First-principles data

- Si: the Si(001) surface with 3 N and 2 H added, structure 6e6f18: r²SCAN energy from the start -2.97 eV
- GaTeCl(010) slab [Pnnm, no. 58]: vdW-DF-cx ionization potential 6.50 eV
- La2PtGe [R-3m]: r²SCAN net moment 0.00 μB per atom
- MoS2 grown in a hydrogen ambient (10^−3.5 bar, 925 °C, anion share 0.7) with Nb at a doping level of 10^20.7 cm⁻³ and given a post-growth anneal at 425 °C: VASP (PBEsol with hybrid band edges) (remark: hydrogen from H2 or its compound with the anion, whichever gives it the lower chemical potential) log10 of the holes per cm³ 20.70, log10 of the solubility per cm³ 20.44, supersaturation 0.285 eV